Simulation summary

triclinic ordered Ba1.5Sr0.5Cu2O3 (No. 1) | r²SCAN | ΔE_mix vs. C2/m Ba2Cu2O3 and C2/m Sr2Cu2O3 3.509 meV atom⁻¹